Calculated properties

r2SCAN+U run on NiCrO(PO4) (C2/c) finished: highest phonon frequency = 1177 cm-1, highest longitudinal phonon frequency at gamma = 1151 cm-1, mean phonon frequency = 476 cm-1, Debye temperature of the mean phonon frequency = 914 K, widest phonon gap = 322 cm-1, zero point energy = 88.6 meV/atom
r2SCAN meta-GGA run on AgCu3V4O12 (Im-3) (remark: has imaginary modes; may be too low, without LO-TO splitting) finished: highest phonon frequency = 630 cm-1
r2SCAN meta-GGA run on alpha′-gallium(III) sulfide (Cc) finished: highest phonon frequency = 429 cm-1, highest longitudinal phonon frequency at gamma = 429 cm-1, mean phonon frequency = 230 cm-1, Debye temperature of the mean phonon frequency = 441 K, widest phonon gap = 52 cm-1, zero point energy = 42.7 meV/atom [observed: Ga2S3 (γ, F-43m): zone-centre LO phonon = 10.8 THz, or 360 cm⁻¹ (298 K, infrared reflectivity)]
r2SCAN+U run on CoPdF6 (R-3) finished: highest phonon frequency = 624 cm-1, highest longitudinal phonon frequency at gamma = 614 cm-1, mean phonon frequency = 304 cm-1, Debye temperature of the mean phonon frequency = 583 K, widest phonon gap = 120 cm-1, zero point energy = 56.5 meV/atom
r2SCAN+rVV10 run on Rb5Au3O2 (Pbam) finished: highest phonon frequency = 570 cm-1, mean phonon frequency = 123 cm-1, Debye temperature of the mean phonon frequency = 236 K, widest phonon gap = 211 cm-1, zero point energy = 22.9 meV/atom, isochoric specific heat at 298 K = 0.225 J/(g K)
r2SCAN meta-GGA run on LaBiCu2O2Te2 (P4mm) (remark: has imaginary modes; may be too low, without LO-TO splitting) finished: highest phonon frequency = 500 cm-1
r2SCAN+U run on ZnGaCrO4 (Imma) finished: highest phonon frequency = 702 cm-1, mean phonon frequency = 387 cm-1, Debye temperature of the mean phonon frequency = 743 K, widest phonon gap = 0 cm-1, zero point energy = 72.0 meV/atom, isochoric specific heat at 298 K = 0.513 J/(g K)
r2SCAN meta-GGA run on Na5Tb4Si4O16F (I-4) finished: highest phonon frequency = 1040 cm-1, highest longitudinal phonon frequency at gamma = 1038 cm-1, mean phonon frequency = 387 cm-1, Debye temperature of the mean phonon frequency = 742 K, widest phonon gap = 282 cm-1, zero point energy = 71.9 meV/atom
r2SCAN+rVV10 run on MnSbSe2I (C2/m) finished: highest phonon frequency = 227 cm-1, highest longitudinal phonon frequency at gamma = 227 cm-1
r2SCAN+U run on CoNbO4 (C2/m) finished: highest phonon frequency = 1009 cm-1, highest longitudinal phonon frequency at gamma = 1009 cm-1, mean phonon frequency = 430 cm-1, Debye temperature of the mean phonon frequency = 824 K, widest phonon gap = 13 cm-1, zero point energy = 79.9 meV/atom
r2SCAN meta-GGA run on calcium oxalate (CaC2O4) (Pmna) finished: highest phonon frequency = 1736 cm-1, highest longitudinal phonon frequency at gamma = 1736 cm-1, mean phonon frequency = 595 cm-1, Debye temperature of the mean phonon frequency = 1142 K, widest phonon gap = 433 cm-1, zero point energy = 110.7 meV/atom
r2SCAN meta-GGA run on CoGe2 (I4/mcm) finished: highest phonon frequency = 323 cm-1, mean phonon frequency = 166 cm-1, Debye temperature of the mean phonon frequency = 319 K, widest phonon gap = 0 cm-1, zero point energy = 30.9 meV/atom, isochoric specific heat at 298 K = 0.346 J/(g K)
r2SCAN+rVV10 run on Mg2Sn2As3P (C2) finished: highest phonon frequency = 360 cm-1, highest longitudinal phonon frequency at gamma = 360 cm-1, mean phonon frequency = 189 cm-1, Debye temperature of the mean phonon frequency = 363 K, widest phonon gap = 21 cm-1, zero point energy = 35.2 meV/atom
r2SCAN meta-GGA run on Ag5(PO4)Te (P4/nmm) finished: highest phonon frequency = 1017 cm-1, highest longitudinal phonon frequency at gamma = 1017 cm-1, mean phonon frequency = 274 cm-1, Debye temperature of the mean phonon frequency = 525 K, widest phonon gap = 337 cm-1, zero point energy = 50.9 meV/atom
r2SCAN+rVV10 run on BiSbS3 (Pnma) finished: highest phonon frequency = 333 cm-1, highest longitudinal phonon frequency at gamma = 333 cm-1, mean phonon frequency = 162 cm-1, Debye temperature of the mean phonon frequency = 311 K, widest phonon gap = 12 cm-1, zero point energy = 30.2 meV/atom
r2SCAN+U+rVV10 run on vanadyl hydroxide (VO(OH)2) (C2/c) finished: highest phonon frequency = 3314 cm-1, highest longitudinal phonon frequency at gamma = 3314 cm-1, mean phonon frequency = 835 cm-1, Debye temperature of the mean phonon frequency = 1602 K, widest phonon gap = 1646 cm-1, zero point energy = 155.3 meV/atom
r2SCAN meta-GGA run on barium calcium tungstate (Ba2CaWO6) (C2/m) finished: highest phonon frequency = 830 cm-1, mean phonon frequency = 295 cm-1, Debye temperature of the mean phonon frequency = 567 K, widest phonon gap = 108 cm-1, zero point energy = 54.9 meV/atom, isochoric specific heat at 298 K = 0.342 J/(g K)
r2SCAN meta-GGA run on Ca2Ti3O8 (C2/m) finished: highest phonon frequency = 756 cm-1, highest longitudinal phonon frequency at gamma = 756 cm-1, mean phonon frequency = 371 cm-1, Debye temperature of the mean phonon frequency = 713 K, widest phonon gap = 0 cm-1, zero point energy = 69.1 meV/atom
r2SCAN meta-GGA run on HfZrC2 (P4/mmm) finished: highest phonon frequency = 695 cm-1, mean phonon frequency = 367 cm-1, Debye temperature of the mean phonon frequency = 705 K, widest phonon gap = 93 cm-1, zero point energy = 68.3 meV/atom, isochoric specific heat at 298 K = 0.256 J/(g K)
r2SCAN+rVV10 run on RbTlSiS3 (C2/m) finished: highest phonon frequency = 589 cm-1, highest longitudinal phonon frequency at gamma = 589 cm-1, mean phonon frequency = 195 cm-1, Debye temperature of the mean phonon frequency = 374 K, widest phonon gap = 90 cm-1, zero point energy = 36.3 meV/atom
r2SCAN meta-GGA run on Pd2Ga2Al (P-3m1) finished: highest phonon frequency = 327 cm-1, mean phonon frequency = 163 cm-1, Debye temperature of the mean phonon frequency = 312 K, widest phonon gap = 71 cm-1, zero point energy = 30.2 meV/atom, isochoric specific heat at 298 K = 0.310 J/(g K)
r2SCAN meta-GGA run on zinc sulfide (ZnS) (P3m1) finished: highest phonon frequency = 343 cm-1, mean phonon frequency = 213 cm-1, Debye temperature of the mean phonon frequency = 409 K, widest phonon gap = 64 cm-1, zero point energy = 39.6 meV/atom, isochoric specific heat at 298 K = 0.462 J/(g K) [observed: ZnS (zincblende, F-43m): Debye temperature = 315 K]
r2SCAN meta-GGA run on Ba2CuGe2O7 (P-421m) finished: highest phonon frequency = 828 cm-1, highest longitudinal phonon frequency at gamma = 828 cm-1, mean phonon frequency = 324 cm-1, Debye temperature of the mean phonon frequency = 621 K, widest phonon gap = 183 cm-1, zero point energy = 60.2 meV/atom
r2SCAN meta-GGA run on BaAgAuS2 (Cmme) finished: highest phonon frequency = 350 cm-1, highest longitudinal phonon frequency at gamma = 346 cm-1, mean phonon frequency = 124 cm-1, Debye temperature of the mean phonon frequency = 238 K, widest phonon gap = 84 cm-1, zero point energy = 23.1 meV/atom
r2SCAN meta-GGA run on Na3Ba2B6O12F (P63/m) finished: highest phonon frequency = 1573 cm-1, mean phonon frequency = 523 cm-1, Debye temperature of the mean phonon frequency = 1004 K, widest phonon gap = 180 cm-1, zero point energy = 97.3 meV/atom, isochoric specific heat at 298 K = 0.622 J/(g K)
r2SCAN+rVV10 run on Sr3SnSe4 (Pmm2) finished: highest phonon frequency = 200 cm-1, highest longitudinal phonon frequency at gamma = 200 cm-1, mean phonon frequency = 112 cm-1, Debye temperature of the mean phonon frequency = 216 K, widest phonon gap = 0 cm-1, zero point energy = 20.9 meV/atom
r2SCAN meta-GGA run on Cs5Au3H (I4/mcm) finished: highest phonon frequency = 629 cm-1, mean phonon frequency = 99 cm-1, Debye temperature of the mean phonon frequency = 190 K, widest phonon gap = 441 cm-1, zero point energy = 18.4 meV/atom, isochoric specific heat at 298 K = 0.169 J/(g K)
r2SCAN+U run on CuCo2(AsO4)2 (P-1) finished: highest phonon frequency = 904 cm-1, highest longitudinal phonon frequency at gamma = 897 cm-1, mean phonon frequency = 387 cm-1, Debye temperature of the mean phonon frequency = 743 K, widest phonon gap = 166 cm-1, zero point energy = 72.0 meV/atom
r2SCAN+rVV10 run on Sr2TeSe (R-3m) finished: highest phonon frequency = 187 cm-1, highest longitudinal phonon frequency at gamma = 187 cm-1, mean phonon frequency = 108 cm-1, Debye temperature of the mean phonon frequency = 208 K, widest phonon gap = 0 cm-1, zero point energy = 20.1 meV/atom
r2SCAN+rVV10 run on Ba(OH)I·4H2O (P-1) finished: highest phonon frequency = 3699 cm-1, highest longitudinal phonon frequency at gamma = 3699 cm-1, mean phonon frequency = 1044 cm-1, Debye temperature of the mean phonon frequency = 2004 K, widest phonon gap = 968 cm-1, zero point energy = 194.2 meV/atom
r2SCAN meta-GGA run on KVO2(SeO4)·3H2O (P21) finished: highest phonon frequency = 3693 cm-1, highest longitudinal phonon frequency at gamma = 3693 cm-1, mean phonon frequency = 819 cm-1, Debye temperature of the mean phonon frequency = 1570 K, widest phonon gap = 1463 cm-1, zero point energy = 152.2 meV/atom
r2SCAN+U run on In3CrF6 (R-3) finished: highest phonon frequency = 515 cm-1, highest longitudinal phonon frequency at gamma = 514 cm-1, mean phonon frequency = 204 cm-1, Debye temperature of the mean phonon frequency = 391 K, widest phonon gap = 78 cm-1, zero point energy = 37.9 meV/atom